First-principles data

rVV10 gives Zr3S2Se4 (space group P-3m1, no. 164) a lowest optical phonon at the zone centre (negative if imaginary) of 22.47 cm⁻¹.
DFT-r2SCAN gives SrHg2In2 (space group I4/mmm, no. 139) a lowest optical phonon at the zone centre (negative if imaginary) of 31.34 cm⁻¹.
DFT-PBEsol gives Ta3Cr (space group P4/mmm, no. 123) ((100) in-plane biaxial strain of +1%) a lowest optical phonon at the zone centre (negative if imaginary) of 91.73 cm⁻¹.
PET-OMAD-S (machine-learned potential) predicts that Zr6Ta3Ir2Rh (space group Cmmm, no. 65) has a lowest optical phonon at the zone centre (negative if imaginary) of 43.95 cm⁻¹.
DFT-r2SCAN predicts that NiGe (space group P4/nmm, no. 129) has a lowest optical phonon at the zone centre (negative if imaginary) of 122.8 cm⁻¹.
PBEsol+D3(BJ) gives F (space group C2/m, no. 12) (4.5 GPa) a lowest optical phonon at the zone centre (negative if imaginary) of 148.2 cm⁻¹.
DFT-PBEsol gives In4Al2AsPSb4 (space group C2, no. 5) a lowest optical phonon at the zone centre (negative if imaginary) of 36.98 cm⁻¹.
DFT-r2SCAN predicts that Pt8NiPd (space group P4/m, no. 83) ((001) in-plane biaxial strain of +1.6%) (remark: doubtful: the run may have ended in a false, metastable or unconverged electronic or spin state) has a lowest optical phonon at the zone centre (negative if imaginary) of -206.6 cm⁻¹.
DFT-HSE06 predicts that Sr2PdCu (space group R3m, no. 160) ((11-20) in-plane biaxial strain of -3%) has a lowest optical phonon at the zone centre (negative if imaginary) of 71.29 cm⁻¹.
DFT-r2SCAN gives CuIn2AsSe2 (space group I-4m2, no. 119) ((001) in-plane biaxial strain of -3%) a lowest optical phonon at the zone centre (negative if imaginary) of 43.08 cm⁻¹.
PET-OMAD-S (machine-learned potential) gives MgZn4Se5 (space group I-4) a lowest optical phonon at the zone centre (negative if imaginary) of 71.24 cm⁻¹.
DFT-PBEsol gives K2CdO2 (space group I4/mmm) a lowest optical phonon at the zone centre (negative if imaginary) of 81.39 cm⁻¹, a mean electronic relative permittivity of 3.280, a mean lattice thermal conductivity at 300 K of 2.648 W/(m K), a lattice thermal conductivity across the c axis at 300 K of 2.292 W/(m K), a lattice thermal conductivity along the c axis at 300 K of 3.362 W/(m K) and a mean lattice thermal conductivity at 300 K with a single isotope of each element of 2.671 W/(m K).